r²SCAN+SOC gives the (110) surface of AlCu2Pt (F-43m) (film thickness 6.3 Å) (remark: doubtful: it includes the strain energy of another functional's geometry) a surface energy of 1.57 J/m².
DFT (r2SCAN) predicts that the (100) surface of NiCaPN (P4/nmm) (film thickness 7.2 Å) has a surface energy of 1.42 J/m².